Calculated properties

When a bilayer of PtSSe (S-Pt-Se from the bottom) on HfS2 midway between AbC AbC and AbC BcA stacking (sites lettered from the bottom, anions in capitals, strained to a common lattice) is calculated with optB86b-vdW (remark: not checked against measurements; sensitive to the choice of valence shells), the bilayer energy minus that of the AbC AbC stacking sequence is 32.50 meV per unit cell and the vertical separation between the closest atomic planes of neighboring layers is 3.036 angstrom.